Computed values

Task: estimate the DFT-r2SCAN result for Sc5La3 (space group Cmmm, orthorhombic).
Answer: formation enthalpy 0.10 eV per atom

Q: What does r2SCAN+rVV10 give for WBaS4 (space group I4_1/a, tetragonal)?
A: The formation enthalpy is -1.21 eV per atom.

Task: estimate the DFT-r2SCAN result for CoRh6Pt (space group C2/m).
Answer: formation enthalpy 0.00 eV per atom

Task: estimate the r2SCAN+rVV10 result for UIn2SrCl8 (space group Pmmm, orthorhombic).
Answer: formation enthalpy -1.94 eV per atom

Q: What does r2SCAN+rVV10 give for Sr8As5Te (space group I-4, tetragonal)?
A: The formation enthalpy is -1.45 eV per atom.

Q: What does DFT-r2SCAN give for Sc6TeSe2S3 (space group C2/m, monoclinic)?
A: The formation enthalpy is -1.87 eV per atom.

Q: What does DFT-r2SCAN give for CuLu2KS4 (space group Cmcm, orthorhombic)?
A: The formation enthalpy is -1.87 eV per atom.

Q: What does DFT-r2SCAN give for WTiMg2La2Ba2O12 (space group P-3m1, trigonal)?
A: The formation enthalpy is -3.24 eV per atom.

Q: What does r2SCAN+rVV10 give for LaYH2I4 (space group P-6m2)?
A: The formation enthalpy is -1.44 eV per atom.

Task: estimate the r2SCAN+rVV10 result for Y5CaAs6 (space group C2/m, monoclinic).
Answer: formation enthalpy -1.71 eV per atom

Task: estimate the DFT-r2SCAN result for GaPd9Hf2 (space group P4/mmm, tetragonal).
Answer: formation enthalpy -0.77 eV per atom

Q: What does DFT-r2SCAN give for Sc3P2Te (space group P-3m1)?
A: The formation enthalpy is -1.63 eV per atom.

Task: estimate the DFT-r2SCAN result for RuNpSbH2 (space group Cmcm, orthorhombic).
Answer: formation enthalpy -0.52 eV per atom

Task: estimate the DFT-r2SCAN result for Mo3W2Nb3 (space group Immm, orthorhombic).
Answer: formation enthalpy -0.07 eV per atom

Task: estimate the r2SCAN+rVV10 result for ZnY8As3Te4 (space group R-3m, rhombohedral).
Answer: formation enthalpy -1.56 eV per atom

Task: estimate the DFT-r2SCAN result for Rh3K8O8 (space group C2/m, monoclinic).
Answer: formation enthalpy -1.20 eV per atom

Q: What does DFT-r2SCAN give for Cr3GeN (space group P-4m2, tetragonal)?
A: The formation enthalpy is -0.30 eV per atom.

Task: estimate the r2SCAN+U+rVV10 result for Sn2FeO2Cl2 (space group C2/m, monoclinic).
Answer: formation enthalpy -1.40 eV per atom

Task: estimate the DFT-r2SCAN result for Ni4Mg2Si3 (space group Cmce, orthorhombic).
Answer: formation enthalpy -0.45 eV per atom

Q: What does r2SCAN+U+rVV10 give for BiMn2Cl8 (space group P-1)?
A: The formation enthalpy is -1.26 eV per atom.

Q: What does DFT-r2SCAN give for TiAg2Li2S4 (space group I-42m, tetragonal)?
A: The formation enthalpy is -1.07 eV per atom.

Task: estimate the DFT-r2SCAN result for Cu4YP2 (space group P4_2/mnm, tetragonal).
Answer: formation enthalpy -0.60 eV per atom

Task: estimate the DFT-r2SCAN result for Ir5Nb3 (space group Cmmm, orthorhombic).
Answer: formation enthalpy -0.58 eV per atom

Q: What does r2SCAN+U give for IrMnO4 (space group I4_1md, tetragonal)?
A: The formation enthalpy is -1.43 eV per atom.